| formula | system | theory | remark | result |
|---|---|---|---|---|
| GaAlAs2 (space group P-4m2) with 6.25% of the As atoms replaced by Si (1.4×10²¹ cm⁻³) | ordered alloy, neutral dopants in a periodic supercell, undoped r2SCAN lattice parameters, without SOC | LAK on r2SCAN geometries | not checked against measurements | VBM position above E_F 0.232 eV; Fermi level position below the conduction band minimum 1.943 eV |
| AlAs (F-43m) with Zn on 6.25% of the Al sites (1.4×10²¹ cm⁻³) | periodic array of neutral dopants, at the undoped r2SCAN lattice, no spin-orbit coupling | TASK on r2SCAN geometries | not checked against measurements | VBM position above E_F 0.200 eV; Fermi level position below the conduction band minimum 2.591 eV |
| F-43m AlSb containing 2.7×10²⁰ cm⁻³ of Be_Al defects (1.56% of Al sites) | neutral dopants in a periodic supercell, lattice constants fixed at the undoped r2SCAN+rVV10 values, without SOC | LAK on r2SCAN geometries | not checked against measurements | distance of the Fermi level below the top of the valence band when as many holes are added to the undoped host's rigid bands 0.115 eV; density of states at E_F with the host bands unperturbed and E_F shifted to give the same hole concentration 3.6e+21 per eV per cm³ |
| CdTe (F-43m) with N on 1.56% of the Te sites (2.3×10²⁰ cm⁻³) | periodic array of neutral dopants, at the undoped r2SCAN+rVV10 lattice, no spin-orbit coupling | LAK on r2SCAN geometries | not checked against measurements | VBM position above E_F in the charged, jellium-compensated undoped cell with the same hole count 0.080 eV |
| Mg-substituted GaP (F-43m, Ga-site dopant fraction 6.25%, dopant concentration 1.5×10²¹ cm⁻³) | neutral dopants in a periodic supercell, undoped r2SCAN lattice parameters, without SOC | LAK on r2SCAN geometries | not checked against measurements | VBM position above E_F in the charged, jellium-compensated undoped cell with the same hole count 0.321 eV |
| Zn-substituted BAs (F-43m, B-site dopant fraction 6.25%, dopant concentration 2.3×10²¹ cm⁻³) | neutral dopants in a periodic supercell, undoped r2SCAN lattice parameters, without SOC | LAK on r2SCAN geometries | not checked against measurements | VBM position above E_F in the charged, jellium-compensated undoped cell with the same hole count 0.587 eV |
| F-43m BP containing 6.7×10²⁰ cm⁻³ of Ge_P defects (1.56% of P sites) | neutral dopants in a periodic supercell, undoped r2SCAN lattice parameters, without SOC | LAK on r2SCAN geometries | not checked against measurements | VBM position above E_F in the charged, jellium-compensated undoped cell with the same hole count 0.231 eV |
| GaAlAs2 (space group P-4m2) with 12.5% of the Ga atoms replaced by Cd (1.4×10²¹ cm⁻³) | ordered alloy, neutral dopants in a periodic supercell, undoped r2SCAN lattice parameters, without SOC | HSE06 on r2SCAN geometries | not checked against measurements | VBM position above E_F in the charged, jellium-compensated undoped cell with the same hole count 0.297 eV |
| Tl-doped Si3Ge (P-4m2, 2.08% of Si sites substituted, 7.5×10²⁰ cm⁻³) | ordered alloy, periodic neutral dopants, site beside 2 Si and 2 Ge, undoped r2SCAN lattice, site symmetry mm2, no SOC | LAK on r2SCAN geometries | not checked against measurements; another form is close in energy, and other methods may prefer it | distance of the Fermi level below the top of the valence band when as many holes are added to the undoped host's rigid bands 0.279 eV; density of states at E_F with the host bands unperturbed and E_F shifted to give the same hole concentration 4.5e+21 per eV per cm³ |
| F-43m AlP containing 3.8×10²⁰ cm⁻³ of Mg_Al defects (1.56% of Al sites) | neutral dopants in a periodic supercell, undoped r2SCAN lattice parameters, without SOC | r²SCAN | not checked against measurements | VBM position above E_F in the charged, jellium-compensated undoped cell with the same hole count 0.080 eV |
| F-43m InSb containing 9.0×10²⁰ cm⁻³ of C_Sb defects (6.25% of Sb sites) | neutral dopants in a periodic supercell, lattice constants fixed at the undoped r2SCAN+rVV10 values, without SOC | TASK on r2SCAN geometries | not checked against measurements | VBM position above E_F 0.281 eV; Fermi level position below the conduction band minimum 0.326 eV |